First-principles data

According to DFT-r2SCAN, the (100) surface of NaAlP2S6 (space group Fdd2) (remark: perhaps lowered by a distortion) has a specific surface energy of 0.2 J m⁻².
At the DFT-r2SCAN level, the (010) surface of Sr5Mo2N7 (space group P-1) shows a specific surface energy of 0.9 J m⁻².